Computed values

gaseous Se(CF3), name: (trifluoromethyl)selenium by PBE0-D3(BJ)//ωB97X-D3(BJ) (remark: not checked against measurements) → vertical ionisation energy (VIE) 10.14 eV, adiabatic ionization potential 9.88 eV, vertical EA 2.69 eV, AEA 2.85 eV, vertical detachment energy (VDE) of the anion 3.04 eV
Ta substituting for one Ru atom at a depth of 2.1 Å in Ru(0001) by rev-vdW-DF2 → z(Ta) − z(top atoms of clean surface) -2.00 angstrom, off-center displacement of Ta 0.06 angstrom, minimum Ta–Ru interatomic distance 2.61 angstrom, Ta Bader charge 1.29 e, largest shift in a host atom's position 0.08 angstrom
Ir(111) + 15.7 Br/nm² (adsorbed on the bare surface), reaction 1/2 Br2(g) → Br(surface), 0.76 nm² cell by rev-vdW-DF2//r2SCAN+rVV10 (remark: r2SCAN+rVV10 missed its lab check; a rebuilt layer, which a real surface needn't reach) → mean reaction energy between zero coverage and this coverage -0.92 eV, mean differential reaction energy over the coverage step from 11.8 per nm² to this coverage -0.38 eV
amorphous indium gallium zinc oxide with an atomic ratio of In:Ga:Zn = 5:1:3, O atom (neighbours Ga at 1.84 Å (which has 4 O), Ga at 1.91 Å (3 O), In at 2.16 Å (6 O); 3.09 Å from the defect) at an O vacancy (charge 0; the missing O was bonded to 2 In, 1 Ga and 1 Zn; nearest metals Ga at 1.7 Å, Zn at 1.7 Å, In at 2.5 Å, In at 3.0 Å and Ga at 3.5 Å) by LAK with a full core hole on r2SCAN geometries (remark: such values missed their lab check; a learned potential made the glass) → defect-induced shift of the same atom's O K-edge onset -0.17 eV, E_centroid(with defect) − E_centroid(without defect) for the same atom's O K-edge absorption 0.05 eV